Formula  Space group  Theory  Compression modulus [GPa]
LaAl₂C₂  P3̄m1  MACE-MPA-0 (machine-learned potential)  137